Calculated properties

Compound, Symmetry, System, Theory, Remark, Result
tetragonal Y2Ag, "I4/mcm, No. 140", -, optB88-vdW, doubtful: it includes the strain energy of another functional's geometry, ΔH_f -0.2 eV/atom
tetragonal Y2AgCu, "P4/mmm, No. 123", -, PET-MAD-S 1.6 (machine-learned potential), -, V/N 22 Å^3/atom
tetragonal WCo2Ni, "I4/mmm, No. 139", -, DFT (LDA), -, V/N 11 Å^3/atom
rhombohedral ordered Rb0.5K0.5Ba0.5Sr0.5Cl3, "R3, No. 146", -, DFT-r2SCAN, -, average electron effective mass 0.47 m_e
tetragonal Cd2PAt, "I-42d, No. 122", -, PET-MAD-S 1.6+D3(BJ) (machine-learned potential), without LO-TO splitting, top zone-centre optical mode 359 cm^-1
Pt2ZrS4Te2, P3m1, -, r2SCAN+rVV10, -, bulk modulus B 41 GPa
orthorhombic Lu2HfO5, "Cmcm, No. 63", -, DFT-PBEsol, -, calculated E_g (direct) 4.116 eV
monoclinic ordered Ba0.5Ca0.5AuAs0.5P0.5, "C2/m, No. 12", -, DFT-r2SCAN, -, ΔH_f -1.0 eV/atom
Ti4CuAg, P4/mmm, on the lattice of Ti4AuAg, AM05, -, density of states N(E) averaged over approximately E_F ± 0.2 eV 0.688 states/eV per atom
tetragonal Y2BiO2, "I4/mmm, No. 139", -, r2SCAN+SOC, -, V/N 20 Å^3/atom
trigonal Au2CrO2, "P-3m1, No. 164", in the unit cell of Ag2CrO2, DFT-HSE06, -, net magnetization 0.6 Bohr magnetons per atom
BaPdGe3, Fmm2, -, DFT-PBEsol, -, a 6.420 angstrom; b lattice parameter 6.412 angstrom; c 10.27 angstrom; density ρ 7.254 g/cm^3; average nearest-neighbor distance 2.694 angstrom; mean Ge–neighbor distance (4 nearest neighbors) 2.636 angstrom
orthorhombic InAl2Bi3, "Imm2, No. 44", -, DFT-PBEsol, without LO-TO splitting, top zone-centre optical mode 275 cm^-1
S, Cmme, at 4 GPa, rVV10, -, lowest zone-center optical phonon frequency (negative if imaginary) 109.3 cm^-1
cubic MoSTe, "F-43m, No. 216", -, DFT-r2SCAN, -, calculated band gap 0.0 eV
tetragonal Au2HgPbTe4, "I-42m, No. 121", -, r2SCAN+SOC, -, V/N 34 Å^3/atom